## LiPdGaF6 in P-31c
r2SCAN results
energy separation to the next valence band of the same spin: 0.00 eV